Within r²SCAN, S on N's site next to a vacancy of N in wurtzite GaN (P63mc) (charge +1, C1 symmetry) is found to have an average distance between the defect S atom and 4 neighboring Ga atoms of 2.280 Å and a total spin magnetic moment of 1 μ_B.